Calculated properties

crystal	system	functional	remark	result
amorphous Si28B6P4O75 (BPSG, 3 B : 2 P : 14 Si)	reaction B-O + H2 → B-H + H-O of one molecule with one B-O bond, at one 1.35 Å bond picked as typical, with the attacked B bonded to 3 O, and the leaving O to 1 B and 1 Si at an angle of 142° to the bond, with the molecule beside it, before it reacts	r2SCAN+rVV10	the glass is a bond-switching model	Bader charge of the attacked B 2.43 e; Bader charge of the leaving O -1.62 e; Bader charge of the molecule's attacking H 0.01 e; Bader charge of the transferred H 0.00 e
amorphous SiBCN with 8% H (modelled as Si28B24N54C8H10)	reaction B-N + H2 → B-H + H-N of one molecule with one B-N bond, at one 1.4 Å bond picked as typical, with the attacked B bonded to 2 N and 1 C, and the leaving N to 1 H, 1 B and 1 Si at angles of 120° and 123° to the bond, before the molecule comes	r2SCAN+rVV10	the glass is a bond-switching model	Bader charge of the attacked B 2.14 e; Bader charge of the leaving N -1.92 e
Si30B8O72 model of borosilicate glass with four B for every 15 Si	reaction B-O + HF → B-F + H-O of one molecule with one B-O bond, at one 1.36 Å bond picked as typical, with the attacked B bonded to 3 O, and the leaving O to 1 B and 1 Si at an angle of 145° to the bond, before the molecule comes	r2SCAN+rVV10	the glass is a bond-switching model	Bader charge of the attacked B 2.43 e; Bader charge of the leaving O -1.63 e